Computed values

Compound  Space group  Theory  Computed Eg (direct) [eV]
In3GaP3Sb  #160  r²SCAN-L  0.298